Calculated properties

Q: What does r²SCAN ΔSCF on r²SCAN+rVV10 geometries give for a Cl atom (in Cl5W; bonded to W, and to Hf of the surface; one of 2 alike) of reacted WCl6 (split into Cl5W (on Hf and O) and Cl (on Hf)) on bare monoclinic HfO2(-111) (coverage 0.76 per nm²) (remark: its lab check passed, but had no case like this; other products may be lower)?
A: The Cl 2p3/2 core ionization energy (relative to the vacuum level of the surface with no adsorbate, calibrated using one experimental peak) is 204.10 eV.

Q: What does r²SCAN ΔSCF on r²SCAN+rVV10 geometries give for a Cl atom (in Cl2Si; bonded to Si, and to Rh of the surface) of reacted SiHCl3 (split into Cl2Si (on Rh), H (on Rh) and Cl (on Rh)) on clean Rh(111) (at a coverage of 1.01/nm²) (remark: its lab check passed, but had no case like this; other products may be lower)?
A: The Cl 2p3/2 core-level binding energy (CLBE, Fermi-level reference, aligned to one measured peak) is 198.80 eV.

Task: estimate the PBEsol ΔSCF on r²SCAN+rVV10 geometries result for a Cl atom (in Cl5Si2; bonded to Si; one of 5 alike) of the adsorbed product of the step O-H* + Si2Cl6 → O-Si(SiCl3)Cl2* + HCl (SiCl3 = trichlorosilyl) on hydroxylated wurtzite ZnO(10-10) with 3.0 on-top OH, 3.0 μ-OH and 3.0 H2O per square nanometre (at a coverage of 0.75/nm²) (remark: its lab check passed, but had no case like this; the product may have lower forms).
Answer: Cl 2p3/2 core ionization energy (relative to the vacuum level of the surface with no adsorbate, calibrated using one experimental peak) 204.85 eV

Task: estimate the PBEsol ΔSCF on r²SCAN+rVV10 geometries result for a Cl atom (bonded to Hf; one of 2 alike) of intact adsorbed HfCl4 on bare zinc-blende ZnS(110) (at a coverage of 0.82/nm²) (remark: its lab check passed, but had no case like this).
Answer: Cl 2p3/2 core ionization energy (relative to the vacuum level of the surface with no adsorbate, calibrated using one experimental peak) 204.19 eV